optB88-vdW//rev-vdW-DF2 run on CH3C(O)2CHC(CH3)O* on Co(0001) (remark: the same calculation in rev-vdW-DF2 missed its lab check) finished: formation energy taking CH4(g), H2O(g) and H2(g) as reference states = 4.37 eV
optB88-vdW//rev-vdW-DF2 run on CH3C(C)NCCH adsorbed on the Co/Si termination of CoSi(100) (remark: the same calculation in rev-vdW-DF2 missed its lab check) finished: formation energy taking CH4(g), NH3(g) and H2(g) as reference states = 6.63 eV
rev-vdW-DF2 run on Al(Me-amd) adsorbed on Ru(10-15), Me-amd: N,N'-dimethylacetamidinate (remark: this method missed its lab check) finished: reaction energy to form it from solid aluminum and gaseous CH4, NH3 and H2 = 0.29 eV
r2SCAN+rVV10//rev-vdW-DF2 run on Al(dmap) adsorbed on Al/Ni-terminated NiAl(110), dmap: 1-dimethylamino-2-propoxide (remark: the same calculation in rev-vdW-DF2 missed its lab check) finished: E_form (ref. Al(s), CH4(g), H2O(g), NH3(g), H2(g)) = 2.25 eV
r2SCAN+rVV10//rev-vdW-DF2 run on CH2NH2 adsorbed on Hf/N-terminated HfN(100) (remark: the same calculation in rev-vdW-DF2 missed its lab check; the program warned about an electronic state) finished: formation energy taking CH4(g), NH3(g) and H2(g) as reference states = -0.01 eV
RPBE//rev-vdW-DF2 run on hydrogen adatom on CO-precovered rhodium (111) (6.0 × 10¹⁴ CO per cm²), A = 1.01 nm² (remark: the same calculation in rev-vdW-DF2 missed its lab check on clean surfaces) finished: energy of formation from H2(g) = -0.35 eV, ΔΔE_ads vs. clean surface (positive = weaker binding) = 0.02 eV
r2SCAN+rVV10//rev-vdW-DF2 run on CH3N(C)CH2* on W(110) (remark: the same calculation in rev-vdW-DF2 missed its lab check) finished: formation energy taking CH4(g), NH3(g) and H2(g) as reference states = 2.28 eV
DD-PBE0 run on F on O's site in amorphous In-Ga oxide (In:Ga = 1:5), at an O site originally bonded to Ga at 1.89 Å, Ga at 1.93 Å, Ga at 2.06 Å, Ga at 2.28 Å, Fermi level at the conduction band minimum, against ½F2 and ½O2 (remark: a learned potential made the glass; not checked against measurements; one site in one model; includes a lasting rearrangement of the glass) finished: formation energy at charge +1 = -0.50 eV, formation energy at charge -1 = 0.28 eV